Computed values

| Compound | Space group | Theory | O p-orbital contribution to the top of the valence band [%] |
|---|---|---|---|
| BaCdOS | No. 186 | r²SCAN | 58 |
| ferric vanadate | No. 152 | r²SCAN | 70 |